According to r²SCAN with HSE06 band edges, interstitial Na in 4H-SiC in P63mc (in the growth that favours it most) has a defect formation energy E^f for a mid-gap Fermi level of 5.45 eV.

At the DFT-r2SCAN level, the y-O7Si2Y2(103) surface (outermost layer Si (out of SiO2), subsurface a half-occupied layer of Y2O3, 2 O (out of SiO2) and SiO2, from the bulk band edges) shows an electron affinity (EA) of 0.1 eV.

At the DFT-r2SCAN level, vacancy-assisted diffusion of substitutional Nb on Ru sites in Ru shows a 3D migration energy barrier E_m of 2.42 eV, a highest transition-state energy among solute hops of 0.96 eV, an E_a for diffusion of 5.11 eV, a vacancy formation energy (VFE) of 2.89 eV and a solute–vacancy binding energy E_b (E_b > 0 for attraction) of 0.20 eV.

According to r²SCAN with HSE06 band edges, a vanadium-on-Zn substitution in CaOSZn in #186 (growth conditions most conducive to defect formation) (remark: further charges may be stable) has a defect formation energy E^f for a mid-gap Fermi level of 1.49 eV.